DFT results

When TaMo3As4 (space group Cmc21) (+4.5% shear strain between [001] and [010]) is calculated with r²SCAN, the mean distance to the nearest neighbour is 2.531 Å, the shortest distance from As to its first shell of neighbours is 2.498 Å and the longest distance from As to its first shell of neighbours is 3.051 Å.